Calculations on the reaction O-[C4H12NSi]* + AlMe3 → O-AlMe2* + [C4H12NSi]Me (AlMe3 = trimethylaluminium) at a full inhibitor layer of bis(dimethylamino)dimethylsilane (bound by SiMe2(NMe2)2 + H* → SiC4H12N* + C2H7N; 2.1 per nm²) on amorphous SiO<sub>2</sub> with 4.1 OH/nm² (1.45 nm² cell, gas at 10 Pa) with transition-state theory on optB88-vdW//r²SCAN+rVV10 (remark: not checked against measurements; one patch of a glass that a learned potential made; the slab has a lower form; with estimated vibrations) yield a common logarithm of the forward reaction rate coefficient (per second, from the adsorbed state) at 250 °C of -5.4.

With transition-state theory on rev-vdW-DF2//r²SCAN+rVV10, we obtain for the reaction N-H* + Ru(EtCp)2 → N-Ru(EtCp)* + EtCpH (Ru(EtCp)2 = bis(ethylcyclopentadienyl)ruthenium) at a full inhibitor layer of butyltrihydroxysilane (bound by Si(nBu)(OH)3 + NH2* → SiC4H11O3* + NH3; 3.4 per nm²) on amorphous Si3N4 with 4.3 NH2 and 4.3 NH per nm² (1.16 nm² cell, gas at 10 Pa) (remark: not checked against measurements; from a constrained structure, not a true saddle; its edge-sharing tetrahedra may be unusually reactive; one patch of a glass that a learned potential made; the slab has a lower form; with estimated vibrations) a common logarithm of the forward reaction rate coefficient (per second, from the adsorbed state) at 250 °C of -49.4.

With transition-state theory on rev-vdW-DF2//r²SCAN+rVV10, we obtain for the reaction MoCl5 → MoCl4* + Cl* at a full inhibitor layer of aniline (bound by aniline + OH* → C6H6N* + H2O; 4.5 per nm²) on amorphous Al<sub>2</sub>O<sub>3</sub> with 7.2 OH/nm² (1.11 nm² cell, gas at 10 Pa) (remark: not checked against measurements; a structure isn't fully relaxed; from a constrained structure, not a true saddle; one patch of a glass that a learned potential made; the slab has a lower form; with estimated vibrations) a common logarithm of the forward reaction rate coefficient (per second, from the adsorbed state) at 400 °C of -19.7.

With transition-state theory on rev-vdW-DF2//r²SCAN+rVV10, we obtain for the reaction OH* + imidazole → N2C3H3* + H2O on amorphous HfO2 with 6.7 OH per nm² (1.19 nm² cell, gas at 10 Pa) (remark: this method missed its lab check on sticking probabilities; one patch of a glass that a learned potential made; with estimated vibrations) a common logarithm of the forward reaction rate coefficient (per second, from the adsorbed state) at 250 °C of 7.1.

Calculations on the reaction Ru(dmbd)(CO)3 → Ru(dmbd)(CO)3* (between the inhibitors; Ru(dmbd)(CO)3 = tricarbonyl(2,3-dimethylbutadiene)ruthenium) at a full inhibitor layer of acetylacetone (enol) (bound by Hacac → C5H7O2* + ½ H2; 2.5 per nm²), less one molecule per cell, on clean Ru(0001) (1.57 nm² cell, gas at 10 Pa) with transition-state theory on rev-vdW-DF2//r²SCAN+rVV10 (remark: not checked against measurements; from a constrained structure, not a true saddle; the top may be a constrained point on the way into the layer; with estimated vibrations) yield a common logarithm of the forward reaction rate coefficient (per second, from the adsorbed state) at 250 °C of 8.3.

With transition-state theory on optB88-vdW//r²SCAN+rVV10, we obtain for the reaction Zr(NMe2)4 → Zr(NMe2)3* + NMe2* (Zr(NMe2)4 = tetrakis(dimethylamido)zirconium) at a full inhibitor layer of acetic acid (bound by AcOH + OH* → C2H3O2* + H2O; 4.5 per nm²), less one molecule per cell, on hydroxylated monoclinic ZrO2(-111), with 4.5 bridging OH per nm² (1.33 nm² cell, gas at 10 Pa) (remark: not checked against measurements; from a constrained structure, not a true saddle; with estimated vibrations) a common logarithm of the forward reaction rate coefficient (per second, from the adsorbed state) at 250 °C of -1.2.